formula; symmetry; experimental value; method; remark; result
NaCdBi; Pnma; -; r²SCAN with spin-orbit coupling; -; signed inversion gap at the r2SCAN level (positive if normal, negative if inverted) -0.95 eV
SrScCoRuAg; P-1; -; r2SCAN; the magnetic order is undecided; "maximum magnetic moment on an individual atom 2.06 μ_B; magnetization 0.22 T; magnitude of the spin polarization at the Fermi level 17 %"
AuTaO4; C2/c; -; r²SCAN+rVV10; -; formation energy from the elements -1.8 eV/atom
VO; Pmmn; VO (Fm-3m): density = 5.76 g/cm³ (288 to 298 K); r²SCAN+U; -; "mass density 5.55 g cm⁻³; decomposition energy (negative if stable) -13 meV atom⁻¹"